Computed values

According to RPBE, Ru(0001) under 3% of biaxial tension has a work function of 4.70 eV.
According to r2SCAN+rVV10//rev-vdW-DF2, a (001)-oriented surface of Ni2Si (No. 62) (outer planes as cut: Si/Ni/Ni/Si at depths of 0.0/0.6/1.3/1.9 Å, axes: 5.0 × 3.7 × 7.0 Å) (remark: not checked against measurements) has a work function of 5.05 eV. In experiments on Ni2Si (Pnma), the work function is 4.9 eV.
At the r2SCAN level, the (0001) surface of WC (P-6m2) (WC-type structure, 17.0 Å slab, with a stepped cut in a cell of 5.82 × 5.82 Å at 60°) shows a work function of 5.48 eV. In the lab, WC (P-6m2) shows a work function of 4.3 eV.
At the RPBE level, one layer of pseudomorphic Ru on Mo(110) (remark: the added element's arrangement is assumed) shows a work function of 4.26 eV.
According to PBEsol, the (2 2 -1) surface of MoSi2 (C11b structure, unreconstructed, vicinal to (110), lowest-energy edge termination in PBEsol at midway chemical potentials, whose least coordinated atom is Si with 5 neighbours, with 1 more Si atom per period than the crystal and its terraces would have) (remark: not checked against measurements) has a work function of 4.30 eV.
According to RPBE on rescaled PBEsol geometries, the (153) surface of CoSi2 (fluorite structure, unreconstructed, terrace ending in a whole Si-Co-Si layer, vicinal to (111), third lowest-energy edge termination in PBEsol at midway chemical potentials, whose least coordinated atom is Co with 4 neighbours, with 1 fewer Si atom per period than the crystal and its terraces would have) (remark: not checked against measurements) has a work function of 4.30 eV.
According to r2SCAN, a (10-10)-oriented surface of Zn (No. 194) (15.8 Å thick slab, relaxed (1×1) surface, cleaved between atomic layers 1.51 Å apart) (remark: may depend on the slab's thickness) has a work function of 4.29 eV. As measured, Zn (hcp, P63/mmc) has a work function of 4.33 eV (photoelectric).
According to optB88-vdW//rev-vdW-DF2, a (021)-oriented surface of ZrSi2 (No. 63) (outer planes as cut: Si/Si/Si/Zr at depths of 0.0/0.9/1.3/2.0 Å, axes: 3.7 × 14.8 × 3.7 Å) (remark: not checked against measurements; the surface reconstructs far from this termination) has a work function of 4.67 eV. In experiments on ZrSi2 (Cmcm), the work function is 3.95 eV.